[HSE06 hybrid DFT] Sr7In3O2 (P2/m), Zn substituting for In (next to 2 In and 10 Sr), 1 in 6: near-Fermi-level density of states (DOS, window half-width ≈ 0.4 eV) = 0.392 states/eV per atom
[GGA-PBEsol] Pd5Sr2P2 (P4/mmm), neutral strontium vacancy defect (16-fold site), supercell of 36 atoms: near-Fermi-level density of states (DOS, window half-width ≈ 0.4 eV) = 0.431 states/eV per atom
[mBEEF] NbZrLaN3 (P21/m): near-Fermi-level density of states (DOS, window half-width ≈ 0.4 eV) = 0.324 states/eV per atom
[GGA-PBEsol] In2CuAu8 (Immm), neutral indium-on-gold antisite (12-fold site), supercell of 33 atoms: near-Fermi-level density of states (DOS, window half-width ≈ 0.4 eV) = 0.320 states/eV per atom